Relaxed structures from a DFT study of these cases:
- a Ga dangling bond (backed by two As and one O) with added Cl near the interface of Al2O3 on Ga-terminated GaAs(001)
- a Ga dangling bond (backed by two As and one O) near the interface of Al2O3 on Ga-terminated GaAs(001)

They can include metastable forms and reference structures, such as a clean host or a free molecule. Learned potentials proposed many of the starting structures, and made any amorphous part.

A periodic cell (Al56As48ClGa56HO95), relaxed in HSE06:
257
Lattice="11.3358 0 0 0 11.3358 0 -0.0466 0.1965 31.2178" pbc="T T T"
O 1.726 4.079 0.243
Ga 8.67 8.699 0.151
Ga 2.57 8.827 0.225
Ga 8.165 2.748 0.251
Ga 5.804 5.504 0.317
Ga 0.136 11.259 0.312
Ga 5.265 0.474 0.481
Ga 2.863 2.905 0.974
As 9.818 4.295 1.377
As 1.259 7.153 1.465
As 7.072 7.269 1.48
As 4.105 10.056 1.699
As 9.898 10.058 1.735
As 1.341 1.334 1.918
As 6.965 1.465 1.869
As 4.373 4.446 1.948
Ga 8.467 5.744 2.907
Ga 11.224 2.972 2.982
Ga 2.697 5.849 3.026
Ga 11.3 8.534 3.045
Ga 5.616 8.608 2.993
Ga 8.453 0.047 3.188
Ga 5.705 2.971 3.325
Ga 2.793 11.347 3.294
As 1.335 4.353 4.441
As 9.855 7.125 4.439
As 9.853 1.567 4.498
As 4.17 7.23 4.452
As 7.004 9.96 4.523
As 4.211 1.51 4.608
As 7.145 4.439 4.558
As 1.328 9.922 4.577
Ga 11.268 0.104 5.9
Ga 2.744 2.95 5.928
Ga 5.603 5.809 5.881
Ga 11.278 5.753 5.897
Ga 8.452 8.538 5.9
Ga 5.635 0.079 5.977
Ga 8.484 2.957 5.966
Ga 2.795 8.579 5.969
As 1.347 1.503 7.344
As 4.206 4.369 7.304
As 1.361 7.158 7.347
As 9.862 10.001 7.304
As 7.052 1.529 7.355
As 9.893 4.355 7.372
As 7.018 7.174 7.352
As 4.2 10.008 7.376
Ga 8.474 0.089 8.737
Ga 5.606 2.947 8.748
Ga 2.806 5.765 8.745
Ga 11.29 8.611 8.749
Ga 2.775 0.091 8.774
Ga 11.278 2.914 8.775
Ga 8.44 5.752 8.767
Ga 5.622 8.6 8.784
As 1.393 4.336 10.13
As 4.202 1.517 10.165
As 9.865 1.484 10.196
As 7.026 4.339 10.2
As 4.192 7.19 10.192
As 9.857 7.196 10.158
As 1.367 10.009 10.211
As 7.06 10.033 10.157
Ga -0.007 5.778 11.508
Ga 5.651 0.109 11.565
Ga 11.298 0.102 11.64
Ga 2.757 2.915 11.566
Ga 8.415 2.872 11.614
Ga 5.621 5.792 11.607
Ga 8.457 8.622 11.587
Ga 2.783 8.588 11.654
As 4.16 4.345 12.945
As 9.947 4.312 12.876
As 1.339 7.13 13.036
As 7.011 7.264 13.017
As 4.262 10.048 12.995
As 9.889 9.986 13.043
As 1.387 1.53 13.051
As 6.996 1.473 13.092
Ga 8.563 5.784 14.172
Ga 2.897 0.142 14.422
Ga 5.465 2.93 14.414
Ga 11.292 2.991 14.438
Ga 2.79 5.7 14.431
Ga -0.02 8.589 14.487
Ga 5.574 8.659 14.536
Ga 8.445 11.338 14.479
As 7.075 4.442 15.477
As 9.863 1.515 15.8
As 9.845 7.06 15.814
As 3.984 7.276 15.831
As 1.574 9.967 15.778
As 4.073 1.621 15.989
As 1.361 4.333 15.962
As 7.094 9.985 16.065
Ga 5.795 6.052 16.763
Ga 8.197 2.894 16.927
Ga 0.191 0.178 16.974
Ga 5.796 0.404 17.233
Ga 0.144 5.978 17.335
Ga 8.248 8.092 17.339
Ga 2.281 2.727 17.655
Ga 2.618 8.62 17.712
Cl 4.964 4.18 17.827
O 7.009 1.745 17.909
O 6.691 7.218 17.925
O 0.903 7.675 17.916
O 1.232 1.219 18.196
O 11.148 10.392 18.425
O 8.642 3.706 18.487
O 4.288 8.396 18.634
O 4.779 11.204 18.69
Al 11.107 8.695 18.828
O 11.182 5.083 18.926
O 9.431 8.015 18.86
O 2.591 3.813 19.137
O 2.294 9.978 19.227
Al 7.505 2.421 19.548
Al 5.805 7.611 19.538
Al 1.081 11.284 19.566
Al 9.961 3.87 19.706
Al 3.997 9.724 19.81
Al 5.186 0.75 20.114
Al 4.334 3.982 20.077
Al 1.282 4.741 20.12
O 6.412 3.727 20.234
O 4.94 6.089 20.188
O 6.891 0.726 20.336
O 9.099 2.285 20.319
O 1.875 6.561 20.301
O 0.233 3.167 20.393
O 7.344 6.9 20.377
O 6.046 9.29 20.452
Al 8.878 7.674 20.582
O -0.024 8.588 20.6
O 4.314 2.192 20.666
Al 7.206 5.2 20.843
O 10.874 11.263 20.775
O 9.024 4.923 20.888
O 1.821 0.887 21.002
Al 3.477 6.645 21.045
O 8.72 9.353 21.11
O 3.809 8.419 21.172
Al 7.315 10.485 21.217
O 4.245 10.995 21.189
O 3.178 4.677 21.313
Al 9.723 1.115 21.361
Al 0.581 7.069 21.425
Al 10.383 9.786 21.6
Al 0.869 2.211 21.676
O 0.293 5.294 21.663
Al 3.357 1.173 21.82
O 9.883 7.141 22.059
O 8.555 0.225 22.232
Al 5.008 9.25 22.252
Al 9.977 5.266 22.405
O 10.752 1.816 22.639
O 6.764 5.24 22.566
O 2.154 2.744 22.805
O 6.456 10.317 22.85
O 3.554 6.549 22.94
Al 3.012 4.476 23.049
O 1.051 7.682 23.027
O 6.028 7.872 23.055
O 6.673 2.109 23.279
O 9.015 3.853 23.326
O 10.741 9.681 23.332
Al 5.39 6.187 23.36
O 3.978 0.858 23.457
Al 7.219 3.801 23.517
O 3.716 9.402 23.607
O 4.649 4.368 23.659
Al 7.65 0.347 23.761
Al 10.648 7.623 23.831
Al 2.65 7.913 23.794
Al 9.83 2.454 24.009
O 10.63 5.828 24.031
Al 7.125 8.865 24.098
O 1.487 0.683 24.27
Al 5.328 1.621 24.281
Al 0.375 10.665 24.473
Al 3.075 10.893 24.455
Al 1.534 2.567 24.605
O 2.034 4.43 24.558
O 8.236 10.188 24.574
O 8.772 7.812 24.692
O 8.754 1.389 24.847
O 11.156 3.083 24.953
O 1.757 9.694 25.019
O 5.309 6.282 25.111
O 6.414 0.494 25.214
O 6.827 4.209 25.173
Al 5.023 4.451 25.444
Al 10.871 4.801 25.395
O 4.683 2.642 25.534
O 2.319 7.182 25.473
Al 9.477 9.383 25.502
O 11.017 8.172 25.573
O 6.113 8.954 25.637
O 10.603 10.777 25.825
O 3.983 11.391 25.933
Al 2.245 5.458 26.009
Al 1.331 8.465 26.228
O 9.399 5.13 26.333
Al 7.784 1.15 26.419
O 2.021 2.291 26.369
Al 5.865 7.335 26.363
Al 5.643 10.525 26.372
Al 8.97 7.101 26.501
Al 3.696 1.721 26.602
Al 7.617 4.571 26.722
O 3.746 4.867 26.655
O 0.628 5.225 26.73
O 7.352 6.507 26.837
O 7.919 2.776 27.044
O 8.882 8.911 27.1
O 4.612 7.239 27.596
Al 10.532 11.081 27.553
O 6.676 11.493 27.612
O 9.069 0.678 27.802
Al 0.858 2.294 27.768
O 6.041 4.532 27.786
O 2.083 9.017 27.751
O 4.825 9.842 27.847
O 0.691 0.552 28.02
O 10.672 3.159 27.987
O 9.957 6.915 27.99
Al 10.408 5.172 28.083
O 4.345 1.675 28.215
Al 4.501 5.542 28.263
Al 9.014 2.652 28.424
Al 3.74 8.545 28.388
O 11.01 9.698 28.511
O 8.619 4.514 28.727
Al 9.664 8.543 28.759
Al 4.833 11.318 28.766
Al 1.422 10.354 28.911
O 1.858 2.832 29.112
O 3.041 5.37 29.133
Al 7.695 11.455 29.209
Al 6.946 4.862 29.274
O 3.021 11.29 29.283
Al 3.131 1.713 29.527
O 0.1 5.339 29.573
O 5.687 6.033 29.726
O 8.424 9.844 29.711
Al 1.712 4.568 29.788
O 8.294 1.849 29.875
O 3.508 8.482 30.063
O 6.011 11.454 30.079
H 10.776 0.974 30.402
O 9.786 7.723 30.462
O 1.177 10.15 30.697
O 6.913 4.232 30.91
O 3.932 1.966 31.05
Ga 10.861 6.257 31.125
